- reaction Ru(acac)2(CO)₂* → Ru(acac)(CO)₂* + acac* on Ru(101̄5) precovered with 5.9 NH per nm², 1.69 nm² cell, acac: acetylacetonate: r2SCAN+rVV10//rev-vdW-DF2 (remark: the same calculation in rev-vdW-DF2 missed its lab check on clean surfaces' barriers; the layer rearranges into a higher form than its reference, and a lower one may exist; the search may have missed a lower arrangement of the layer; DFT didn't follow the whole path) activation barrier from the adsorbed reactant 1.88 eV, energy of the transition state relative to the gas-phase reactant -0.93 eV
- PF₃(a) → PF₂(a) + F(a) on the Al-terminated (100) face of NiAl: r2SCAN+rVV10//rev-vdW-DF2 (remark: the same calculation in rev-vdW-DF2 missed its lab check; further bonds break past the saddle) activation barrier from the adsorbed reactant 0.10 eV, energy of the transition state relative to the gas-phase reactant -2.46 eV
- reaction Ti(N(CH₃)₂)3* → Ti(N(CH₃)₂)2* + N(CH₃)₂* on Si/Ti-terminated Ti₅Si₃(0001): rev-vdW-DF2 (remark: this method missed its lab check; the program warned about an electronic state) activation barrier from the adsorbed reactant 0.37 eV
- reaction MoH2Cp2* → MoH2(cyclo[CCHCHCHCH])(Cp)* + H* on Mo(321) precovered with 1.8 (Cp) per nm², 1.67 nm² cell: RPBE//rev-vdW-DF2 (remark: an adsorbate's ring lies on the surface, and has nearly left its metal; an adsorbed state may be short-lived; it may split as it lands) activation barrier from the adsorbed reactant 0.80 eV